monoclinic hafnium dioxide (P2₁/c), Ti–Zr defect pair (Ti_Hf–Zr_Hf), charge -1, spin 1/2, about C1 symmetry, nucleus: Hf with 7 O at 2.07 to 2.26 Å, 3.41 Å from the atom with the most spin | HSE06 (remark: hardly checked against measurements for such a metal; the isotropic part lacks core polarization) | isotropic ¹⁷⁷Hf hyperfine coupling a: 4.97 MHz | axial ¹⁷⁷Hf hyperfine coupling b (A∥ = a + 2b): -0.14 MHz